Simulation summary

| Formula | Space group | Case | Theory | Remark | Result |
|---|---|---|---|---|---|
| monoclinic BiO2 (bismuth tetroxide) | #15 | (110) facet, film thickness 15.4 Å | r²SCAN+D3(BJ) | - | surface energy per unit area 1.2 J m⁻² |
| monoclinic Ta2WMo8 | #12 | - | DFT-HSE06 | - | calculated Eg 0.0 eV |
| tetragonal WPd6Zn | #123 | neutral v(Pd) center (next to 8 Pd, 2 W and 2 Zn), supercell size: 32 atoms, reference: pure elements | r²SCAN+SOC | doubtful: it includes the strain energy of another functional's geometry | formation energy E_f 1.9 eV |
| Ba2PdSn6 | P-3m1 | - | DFT-PBEsol | - | volume per atom 28 Å³/atom |
| tetragonal Y2Pd4ZnSi3 | #115 | Au(Zn) center, substitution level 1/4 | DFT-r2SCAN | - | average DOS within approximately ±0.4 eV of the Fermi level 0.515 states/eV per atom |
| cubic Ti3Sb | #221 | (111) facet, film thickness 9.5 Å | PET-OMAD-S (machine-learned potential) | - | surface energy per unit area 1.4 J m⁻² |
| hexagonal TiPo | #194 | (10-10) facet, film thickness 12.9 Å | DFT (LDA) | - | average DOS within approximately ±0.2 eV of the Fermi level 1.119 states/eV per atom |
| tetragonal Ti3VCo4 | #123 | (110) facet, film thickness 8.3 Å | SevenNet-0 (machine-learned potential) | - | surface energy per unit area 1.3 J m⁻² |
| tetragonal Au12AgZn3 | #123 | neutral Au(i) center, supercell size: 32 atoms, reference: pure elements | PET-MAD-S 1.6 (machine-learned potential) | - | formation energy E_f 2.2 eV |
| tetragonal CaCo4Sn6 | #121 | (001) facet, film thickness 13.9 Å | DFT-HSE06 | - | calculated Eg 0.0 eV |
| tetragonal Y2PdGa | #123 | - | DFT-PBEsol | - | stiffness matrix element C13 69.51 GPa; stiffness matrix element C33 102.4 GPa; stiffness matrix element C44 39.37 GPa; Poisson's ratio (Hill) 0.324; speed of sound (longitudinal, polycrystalline) 4.320 km/s; polycrystalline transverse sound velocity 2.203 km/s |
| monoclinic HfNbCrN3 | #12 | - | DFT-PBEsol | not the ground state | formation enthalpy -1.2 eV per atom |
| monoclinic Sc2Hf2N3 | #12 | (110) facet, film thickness 9.1 Å | r²SCAN+SOC | - | average DOS within approximately ±0.2 eV of the Fermi level 0.549 states/eV per atom |
| Co3NiGe8 | C2 | neutral Ge interstitial, 36-atom cell, from the pure elements | SOGGA | doubtful: it includes the strain energy of another functional's geometry | formation energy E_f 2.2 eV |
| pyrite-type GeN2 | #205 | Br(Ge) center, substitution level 1/8 | MS2 | - | total magnetization of the cell 1 μB; maximum site-projected spin moment 0.234 μB |
| Nb2Co2GaBi | I-42d | neutral Ga vacancy, 24-atom cell, from the pure elements | DFT-PBEsol | - | formation energy E_f 5.1 eV |
| tetragonal AgSn | #87 | (101) facet, film thickness 8.9 Å | N12 | - | calculated Eg 0.0 eV |
| W11Mo5 | Pm | neutral W vacancy (site 1 of 8), 32-atom cell, W-rich | DFT-PBEsol | doubtful | formation energy E_f 3.4 eV |
| rhombohedral BaSr2V2O8 | #160 | - | MS0 | - | orientationally averaged effective hole mass (harmonic average) 2.425 mₑ |
| V5Ge | Cmmm | - | r²SCAN-L | - | average DOS within approximately ±0.2 eV of the Fermi level 0.896 states/eV per atom |
| monoclinic InGa3N2Sb2 | #5 | Sn(Sb) center, doped with 25% tin | DFT-PBEsol | - | average DOS within approximately ±0.4 eV of the Fermi level 0.239 states/eV per atom |
| orthorhombic Ag2SnS2Se | #36 | (100) facet, film thickness 18.3 Å | DFT (LDA) | doubtful: it includes the strain energy of another functional's geometry | surface energy per unit area 0.3 J m⁻² |
| orthorhombic PtHg4Cu3 | #47 | - | r²SCAN-L | doubtful: it includes the strain energy of another functional's geometry | formation enthalpy 0.2 eV per atom |
| Ti5In | Amm2 | (010) surface, 5.9 Å film | DFT-PBEsol | - | calculated Eg 0.0 eV |